Simulation summary

Q: What does r2SCAN+rVV10 give for rhombohedral BiSi₂O₄ in R3̄m?
A: The formation enthalpy is -2.48 eV/atom.